YAl4 (space group Imma) was studied in DFT (r2SCAN), where its elastic shear modulus equals 58 GPa and its modulus of elasticity equals 140 GPa.
Ge$_{31}$As$_{12}$ (space group R32) was studied in DFT (r2SCAN), where its elastic shear modulus equals 31 GPa and its modulus of elasticity equals 76 GPa.
CdPt$_4$BaB$_2$ (space group I$\bar{4}$2m) was studied in DFT (r2SCAN), where its elastic shear modulus equals 21 GPa and its modulus of elasticity equals 59 GPa.
Within r2SCAN+rVV10, Ba3Mg4Ir4 (space group I4/mmm) is found to have an elastic shear modulus of 29 GPa and a modulus of elasticity of 74 GPa.